Calculated properties

fluorinated wurtzite ZnO(10-10), with 11.9 F per nm², surface Zn atom (bonded to 2 F and O, and to I of the adsorbate; 1.3 Å below the adsorbate-free surface's top heavy atom) beside reacted SiH2I2 (split into FH2ISi (with F from the slab, with no bond to the surface) and I (on Zn)), coverage 0.75 per nm² by HSE06 ΔSCF on r²SCAN+rVV10 geometries (remark: its lab check passed, but had no case like this; the surface is metastable, as it has a lower form; its calibration, in a metal, may not carry over; other products may be lower) => Zn 2p3/2 binding energy (referenced to the vacuum level of the adsorbate-free surface, calibrated to one measured line) 1028.84 eV